Calculated properties

We ran vdW-DF3-opt1 on B19 PtMo and found that its volume is 15.1 Å³/atom. When Hg3MgSeSTe2 (space group Pm, monoclinic) is calculated with r²SCAN, the volume is 30.8 Å³/atom. When Sc2GeO (space group P63/mmc, hexagonal) is calculated with MACE-MPA-0 (machine-learned potential), the volume is 15.5 Å³/atom. We ran AM05 on CdMgSSe (space group P3m1, trigonal) (under an applied pressure of 1.5 GPa) and found that its volume is 25.3 Å³/atom. When AgGa2AsTe2 (space group I-4m2) is calculated with r²SCAN, the volume is 27.9 Å³/atom. We ran PET-MAD-S 1.6 (machine-learned potential) on CdSiN2 (space group I-42d, tetragonal) and found that its volume is 11.8 Å³/atom. We ran r²SCAN on Zn4HgTe5 (space group R3m, rhombohedral) (uniaxial strain ∥ [1-100]: -1.5%) and found that its volume is 29.7 Å³/atom. We ran GGA-PBEsol on Cd3Mg2S3Te2 (space group R3m, rhombohedral) and found that its volume is 27.6 Å³/atom.